Computed values

## glassy InGaZnO$_4$, O atom (bonded to 2 In, 1 Ga and 1 Zn; 2.92 Å from the defect) at interstitial H (charge -1; as a hydroxyl; nearest metals Zn at 2.4 Å, Zn at 2.5 Å, In at 2.6 Å, Zn at 3.0 Å and Ga at 3.4 Å)
HSE06 on r²SCAN geometries results
remark: such values missed their lab check; a learned potential made the glass; metals trap two of the electrons, and in HSE06 such forms are almost never as stable as charge +1; the sign means little, as η is near 1
oxygen-17 quadrupolar coupling C_Q: 2.93 MHz

## amorphous SiO$_2$ with 4.1 OH per 100 Å² of surface, RuO4 adsorbed on a full inhibitor layer of (dimethylamino)trimethylsilane (bound by SiMe3(NMe2) + H* → SiC3H9* + C2H7N; 2.8 per nm²), less one molecule per cell,, 1.45 nm² periodic slab, gas held at 10 Pa
transition-state theory on r²SCAN+rVV10 results
remark: not checked against measurements; one patch of a glass that a learned potential made; the slab has a lower form; with estimated vibrations
log10 of the equilibrium fractional coverage of the molecular (non-dissociated) precursor state at 250 °C, ignoring its reactions: -7.5

## clean (0001)-oriented α-Al$_2$O$_3$ surface, intact adsorbed pyrrole, surface coverage 0.73 nm⁻²
r²SCAN on r²SCAN+rVV10 geometries results
vacuum level (VL) shift due to the adsorbate, referenced to the adsorbate-free surface: -0.20 eV

## a-HfO$_2$ functionalized with OH at 6.7 groups/nm², C atom (bonded to 2 O and C) of intact adsorbed EtCOOH, surface coverage 0.84 nm⁻²
r²SCAN ΔSCF on r²SCAN+rVV10 geometries results
remark: not checked against measurements; one small patch, and a learned potential made the glass; less sure, as electrons probably drifted into a level that the hole pulls down
core-level C 1s binding-energy shift (relative to C bonded to 2 O and C in gaseous EtCOOH): -1.20 eV
final-state (screening) part of the C 1s shift (relative to C bonded to 2 O and C in gaseous EtCOOH): -1.93 eV

## HF on the Si-terminated IrSi(011) surface (axes b < a < c)
detailed balance with unit sticking on rev-vdW-DF2 results
remark: this method missed its lab check on binding energies
log₁₀ of the desorption rate coefficient in s⁻¹ at 200 °C: 10.9
log₁₀ of the desorption rate coefficient in s⁻¹ at 300 °C: 11.3
log₁₀ of the desorption rate coefficient in s⁻¹ at 400 °C: 11.6

## 3C-SiC:Bi (F-43m, [Bi] = 1.8×10²¹ cm⁻³, 3.7% of Si sites), non-SOC calculation, ordered array of neutral impurities, host at its undoped r2SCAN lattice constants
HSE06 on r²SCAN geometries results
remark: not checked against measurements
Fermi level relative to the conduction band minimum in the rigid-band model of the undoped host with the same number of electrons: 0.728 eV
g(E$_F$) of the undoped host in the rigid-band model at equal electron concentration: 4.2e+21 per eV per cm³

## TiN in Fm$\bar{3}$m, [110] tensile deformation with full transverse and shear relaxation
r²SCAN results
remark: past the first instability in r2SCAN
true tensile stress at 15% strain: 46.0 GPa
true tensile stress at 17.5% strain: 49.1 GPa
true tensile stress at 20% strain: 51.3 GPa
true tensile stress at 22.5% strain: 52.5 GPa
true tensile stress at 25% strain: 53.5 GPa
true tensile stress at 27.5% strain: 54.5 GPa

## Cu at the Σ3 (112)[1-10] symmetric tilt grain boundary in fcc Ir, 1.38 solute atoms per nm²
RPBE results
remark: the same calculation in r2SCAN missed its lab check
segregation energy at the most favorable segregation site, referenced to the lowest-energy bulk Ir site (negative means segregation is favorable): -0.19 eV

## electron-induced ion-pair dissociation of gaseous GaH$_3$(PH$_3$) into PH$_3$⁺ and GaH$_3$⁻
PBE0-D3(BJ)//ωB97X-D3(BJ) results
remark: not checked against measurements
thermodynamic threshold (T = 0 K): 9.91 eV

## clean NiAl(110) surface, F atom (in F5W; bonded to W, and to Al of the surface; F-W 2.07 Å, F-surface Al 1.87 Å; one of 2 alike) of reacted WF6 (split into F5W (on Al and Ni) and F (on Al)), surface coverage 1.08 nm⁻²
PBEsol ΔSCF on r²SCAN+rVV10 geometries results
remark: not checked against measurements; other products may be lower
F 1s BE shift (after adding the work function of the surface without adsorbates, reference: F attached to W in WF$_6$ vapor): -3.16 eV

## gallium-doped wurtzite ZnO (8.33% of the cation sites) with 4.17% compensating cation vacancies, fully relaxed, single Zn$_{42}$Ga$_4$O$_{48}$ SQS, single domain
r²SCAN results
remark: the same calculation in r2SCAN+rVV10 missed its lab check
d$_{33}$: 12.5 pm/V
d$_{31}$: -6.0 pm/V
d$_{15}$: -12.6 pm/V
piezoelectric strain coefficient d33,f of a laterally clamped film, along c: 6.47 pm/V

## m-ZrO$_2$ (111) slab in vacuum (P21/c, 5 cation layers), 2 substitutional (NH)_O per 49 Å² of each surface
r²SCAN+rVV10 results
remark: not checked against measurements; sensitive to the arrangement of H; the k-mesh can miss a band edge
ionisation potential averaged over the two faces: 6.08 eV
EA (average of both surfaces): 2.00 eV
calculated band-gap energy (counting any surface states): 4.07 eV